First-principles data

CdHg2Zn5Se8 in Pm / PBE0@PBE / computed E_g 2.08 eV